DFT results

PBEsol predicts that randomly placed H atoms on N sites in TaN (space group P-6m2) (2.9 per 100 lattice sites, or 6% of the N sites) has a typical nearest-neighbour H–H separation of 4.64 Å, a typical shortest H–N distance for each H atom of 2.77 Å, a typical shortest H–Ta distance for each H atom of 2.11 Å, a typical nearest-neighbour N–N separation of 2.87 Å, a typical shortest N–Ta distance for each N atom of 2.21 Å and a typical nearest-neighbour Ta–Ta separation of 2.87 Å.

HSE06 on r2SCAN geometries predicts that an In atom (with a share of the trapped electrons; neighbours O at 2.09, 2.16, 2.24 and 2.26 Å; nearest metal In at 3.11 Å; 2.04 Å from the defect) at an O vacancy (charge 0; the missing O was bonded to 3 In; nearest metals In at 1.7 Å, In at 2.0 Å, In at 2.6 Å, In at 3.8 Å and In at 3.8 Å) in am-In₂O₃ (remark: such values missed their lab check, which had only other elements; a learned potential made the glass; it may ionize in a larger cell) has a ¹¹⁵In quadrupolar coupling constant C_Q of -160 MHz and an asymmetry ηQ of the quadrupole coupling tensor of 0.09.

DD-PBE0 predicts that a-InGaZnO (In:Ga:Zn = 1:3:2) with one O atom replaced by N (O site, d(O–Ga) = 1.86, 1.89 Å and d(O–In) = 2.19 Å in the pristine structure, EF = E_CBM, chemical potentials from ½N₂ and ½O₂) (remark: a learned potential made the glass; not checked against measurements, and a related check on crystals missed; one site in one model) has a defect formation energy E^f[X^q] for q = -1 of 2.94 eV.

HSE06 on r2SCAN+rVV10 geometries predicts that monoclinic HfO₂, space group P21/c, doped with scandium (6.25% of cation sites) and containing 1.56% compensating oxygen vacancies (fully relaxed, single Hf₃₀Sc₂O₆₃ SQS) (remark: not checked against measurements) has an E_HOMO − E_HOMO(polar Pca2_1 phase), anion-aligned of 0.03 eV and an E_CBM − E_CBM(polar Pca21 phase), aligned at the anions of 0.18 eV.

r2SCAN-D4//ωB97X-D3(BJ) predicts that the reaction H₃PO₄(g) → HOPO₂OH(g) + H(g) (parent molecule: phosphoric acid) (remark: not checked against measurements) has an energy required to break the bond at T = 0 K of 4.40 eV.

RPBE//rev-vdW-DF2 predicts that the reaction cyclo[C(C)CCHCHCH]* → CCHCHCHCC* on Al/Ni-terminated NiAl(110) (remark: not checked against measurements) has a reaction energy with each species adsorbed separately of -0.09 eV.

RPBE on r2SCAN+rVV10 geometries predicts that one Ag atom on free-standing graphene with a 21.8° tilt boundary of pentagons and heptagons (remark: the same calculation in r2SCAN+rVV10 missed its lab check) has an Eb at the lowest-energy site, relative to the free atom (positive = bound) of -0.15 eV, a transition-state energy for penetration relative to the free atom of 7.63 eV, an energy of the lowest-energy site referenced to the adatom on the pristine sheet of -0.09 eV and an energy relative to an adatom on the pristine sheet at the transition state for passing through of 7.38 eV.

DD-PBE0 on HSE06 geometries predicts that the point defect Fe_{Si} in sinoite (disilicon dinitride oxide) (charge -2, spin 2, about C1 symmetry, nucleus: Si with 3 N at 1.64 to 1.75 Å and 1 O at 1.65 Å, 2.97 Å from the atom with the most spin) has a spin density integrated over the atom's Voronoi cell of 0.011 electrons.